First-principles data

According to DFT-LDA, the polar Pca2₁ phase of Hf$_{0.5}$Zr$_{0.5}$O$_2$ with 6.25 cat.% Sr and 12.5 cat.% Ta (stress-free, one quasi-random Hf13Zr13Ta4Sr2O64 cell, uniform polarization reversal with the polar and spacer layers swapping roles) (remark: not checked against measurements) has an energy of the switched state relative to the initial state, with the dopant sites unchanged of 5.4 meV per formula unit and a spontaneous polarisation along c, taken as half the switched charge of 53.2 μC/cm2.

According to r²SCAN, the polar Pca2₁ phase of ZrO$_2$ with 6.25 cat.% Y and 6.25 cat.% V (stress-free, one quasi-random Zr28Y2V2O64 cell, uniform polarization reversal through the tetragonal structure) (remark: not checked against measurements) has an energy of the switched state relative to the initial state, with the dopant sites unchanged of -3.9 meV per formula unit and a spontaneous polarisation along c, taken as half the switched charge of 36.8 μC/cm2.

According to r²SCAN, polar orthorhombic (Pca21) HfO2 with Ba on 3.12% of the cation sites and Ta on 6.25% of the cation sites (stress-free, one quasi-random Hf29Ta2BaO64 cell, uniform polarization reversal through the tetragonal structure) (remark: not checked against measurements) has an energy of the switched state relative to the initial state, with the dopant sites unchanged of -7.4 meV per formula unit and a spontaneous polarisation along c, taken as half the switched charge of 51.5 μC/cm2.

At the r2SCAN+rVV10 level, polar Pca2₁ HfO$_2$ containing Al on 12.5% of cation sites together with compensating O-site vacancies on 3.12% of O sites ((111) film at -2% biaxial strain, one quasi-random Hf28Al4O62 cell, uniform polarization reversal through the tetragonal structure) (remark: not checked against measurements; a more distorted form of the stress-free polar phase is lower; the tetragonal structure is distorted) shows an energy of the switched state relative to the initial state, with the dopant sites unchanged of -5.8 meV per formula unit, a spontaneous polarisation along c, taken as half the switched charge of 41.5 μC/cm2 and a P$_s$ (⊥ film plane) of 24.8 μC/cm2.

At the r²SCAN level, the polar Pca2₁ phase of Hf$_{0.5}$Zr$_{0.5}$O$_2$ with 3.12 cat.% Ga and 3.12 cat.% P (stress-free, one quasi-random Hf15Zr15GaPO64 cell, uniform polarization reversal with the polar and spacer layers swapping roles) (remark: not checked against measurements) shows an energy of the switched state relative to the initial state, with the dopant sites unchanged of -11.1 meV per formula unit and a spontaneous polarisation along c, taken as half the switched charge of 41.5 μC/cm2.